DFT results

[r2SCAN with independent particles and HSE06's gap, at long wavelengths] chalcopyrite LiInTe2 [I-42d, tetragonal]: long-wavelength birefringence in the independent-particle approximation = 0.013, index of refraction n(λ → ∞) at the independent-particle level = 2.54
[r2SCAN with independent particles and HSE06's gap, at long wavelengths] Pb3(BO3)2 [P-1, triclinic]: long-wavelength birefringence in the independent-particle approximation = 0.179, index of refraction n(λ → ∞) at the independent-particle level = 2.06
[r2SCAN+U with independent particles and r2SCAN+U's gap, at long wavelengths] TiV2O4 [P-1, triclinic]: long-wavelength birefringence in the independent-particle approximation = 1.517, index of refraction n(λ → ∞) at the independent-particle level = 3.02
[r2SCAN+U with independent particles and r2SCAN+U's gap, at long wavelengths] BaCu8Mg2V6O26 [Pm, monoclinic]: long-wavelength birefringence in the independent-particle approximation = 0.144, index of refraction n(λ → ∞) at the independent-particle level = 2.40
[r2SCAN+rVV10 with independent particles and HSE06's gap, at long wavelengths] chalcopyrite CuGaS2 [I-42d]: long-wavelength birefringence in the independent-particle approximation = 0.015, index of refraction n(λ → ∞) at the independent-particle level = 2.58 [observed: size of the birefringence = 0.0057 (ne < no), refractive index = 2.67 (chalcopyrite)]
[r2SCAN+rVV10 with independent particles and HSE06's gap, at long wavelengths] Rb2AgRhCl6 [P-3m1, trigonal]: long-wavelength birefringence in the independent-particle approximation = 0.028, index of refraction n(λ → ∞) at the independent-particle level = 1.86
[r2SCAN with independent particles and G0W0's gap, at long wavelengths] Mg2CdTe3 [Cc]: long-wavelength birefringence in the independent-particle approximation = 0.007, index of refraction n(λ → ∞) at the independent-particle level = 2.30
[r2SCAN with independent particles and G0W0's gap, at long wavelengths] Mg4CdTe5 [P3m1]: long-wavelength birefringence in the independent-particle approximation = 0.013, index of refraction n(λ → ∞) at the independent-particle level = 2.25
[r2SCAN+U with independent particles and r2SCAN+U's gap, at long wavelengths] SrV2O5 [Pmmn, orthorhombic]: long-wavelength birefringence in the independent-particle approximation = 0.149, index of refraction n(λ → ∞) at the independent-particle level = 2.13
[r2SCAN with independent particles and HSE06's gap, at long wavelengths] MgZnSe2 [Pmn21]: long-wavelength birefringence in the independent-particle approximation = 0.015, index of refraction n(λ → ∞) at the independent-particle level = 2.26
[r2SCAN with independent particles and HSE06's gap, at long wavelengths] Bi2(SO4)3 [R-3]: long-wavelength birefringence in the independent-particle approximation = 0.012, index of refraction n(λ → ∞) at the independent-particle level = 1.66
[r2SCAN+U with independent particles and r2SCAN+U's gap, at long wavelengths] Cu4Mg2V6O21 [P1, triclinic]: long-wavelength birefringence in the independent-particle approximation = 0.194, index of refraction n(λ → ∞) at the independent-particle level = 2.17
[r2SCAN with independent particles and HSE06's gap, at long wavelengths] GdInO3 [P63cm]: long-wavelength birefringence in the independent-particle approximation = 0.006, index of refraction n(λ → ∞) at the independent-particle level = 1.98
[r2SCAN+rVV10 with independent particles and HSE06's gap, at long wavelengths] InS [P63/mmc, hexagonal]: long-wavelength birefringence in the independent-particle approximation = 0.128, index of refraction n(λ → ∞) at the independent-particle level = 2.55
[r2SCAN with independent particles and HSE06's gap, at long wavelengths] Sr3GeO5 [P4/ncc, tetragonal]: long-wavelength birefringence in the independent-particle approximation = 0.013, index of refraction n(λ → ∞) at the independent-particle level = 1.77
[r2SCAN+U with independent particles and r2SCAN+U's gap, at long wavelengths] TbVO3 [Pnma]: long-wavelength birefringence in the independent-particle approximation = 0.191, index of refraction n(λ → ∞) at the independent-particle level = 2.34
[r2SCAN with independent particles and HSE06's gap, at long wavelengths] CdGa4Sb4Se [R3m, rhombohedral]: long-wavelength birefringence in the independent-particle approximation = 0.059, index of refraction n(λ → ∞) at the independent-particle level = 3.41
[an independent-particle absorption spectrum (r2SCAN+rVV10, shifted to G0W0's gap)] BaMg2Sb2 [P-3m1, trigonal]: long-wavelength birefringence in the independent-particle approximation = 0.043, variation of the optical absorption onset with polarisation = 0.04 eV, index of refraction n(λ → ∞) at the independent-particle level = 2.86, ε∞ (IPA) = 8.19, calculated energy of the absorption threshold above the fundamental gap = 0.79 eV
[r2SCAN with independent particles and HSE06's gap, at long wavelengths] Zn3In2O6 [P1, triclinic]: long-wavelength birefringence in the independent-particle approximation = 0.029, index of refraction n(λ → ∞) at the independent-particle level = 1.97
[r2SCAN+U with independent particles and r2SCAN+U's gap, at long wavelengths] columbite-type NiV2O6: long-wavelength birefringence in the independent-particle approximation = 0.260, index of refraction n(λ → ∞) at the independent-particle level = 2.84
[r2SCAN with independent particles and HSE06's gap, at long wavelengths] ordered Sc0.5Al0.5N [Pna21, orthorhombic]: long-wavelength birefringence in the independent-particle approximation = 0.031, index of refraction n(λ → ∞) at the independent-particle level = 2.24
[r2SCAN with independent particles and HSE06's gap, at long wavelengths] chalcopyrite CuAlSe2 [I-42d]: long-wavelength birefringence in the independent-particle approximation = 0.018, index of refraction n(λ → ∞) at the independent-particle level = 2.50 [observed: refractive index = 2.6 (chalcopyrite)]
[r2SCAN with independent particles and HSE06's gap, at long wavelengths] CdGeO3 [C2/c]: long-wavelength birefringence in the independent-particle approximation = 0.040, index of refraction n(λ → ∞) at the independent-particle level = 1.85
[r2SCAN+rVV10 with independent particles and HSE06's gap, at long wavelengths] ordered In0.75Al0.25P [P-43m, cubic]: long-wavelength birefringence in the independent-particle approximation = 0.000, index of refraction n(λ → ∞) at the independent-particle level = 2.93